Simulation summary

crystal & space group & functional & remark & result \\
\hline
3R-LaCuO2 & - & HSE06 hybrid DFT & - & theoretical smallest direct gap 3.969 eV; harmonic average of the effective mass of holes over crystal directions 3.017 m_0 \\
rhombohedral HgMg4S2Te3 & R3m, rhombohedral & PET-OMAD-S (machine-learned potential) & - & V/N 29.0 Å³/atom \\
tetragonal Mn4Pt5 & I4/mmm, tetragonal & PET-OMat-S (machine-learned potential) & not the ground state & Voigt–Reuss–Hill shear modulus 52.31 GPa; polycrystalline Young's modulus (Hill) 140.0 GPa; elastic tensor component C11 203.1 GPa; elastic tensor component C12 112.3 GPa; elastic tensor component C13 116.4 GPa; elastic tensor component C33 200.4 GPa \\
monoclinic Ca2HgC3N6 & C2/m, monoclinic & DFT (PBEsol) & without LO-TO splitting & top zone-centre optical mode 2045 cm-1 \\
tetragonal Rh4AuPb3 & P4/mmm, tetragonal & DFT (PBEsol) & - & DOS near EF (about ±0.2 eV) 0.414 states/eV per atom \\
monoclinic Y4SnBiS2 & P2/m, monoclinic & DFT (PBEsol) & - & DOS near EF (about ±0.2 eV) 0.505 states/eV per atom; Voigt–Reuss–Hill shear modulus 34.13 GPa; polycrystalline Young's modulus (Hill) 88.67 GPa; Poisson's ratio (Hill) 0.299; longitudinal wave velocity of the polycrystalline aggregate 4.356 km/s; S-wave velocity of the polycrystalline material 2.333 km/s \\
tetragonal TaAg & P4/mmm, tetragonal & r2SCAN meta-GGA & - & V/N 17.3 Å³/atom \\
Rb2TlCl5 & I4mm & DFT-LDA & - & V/N 30.0 Å³/atom \\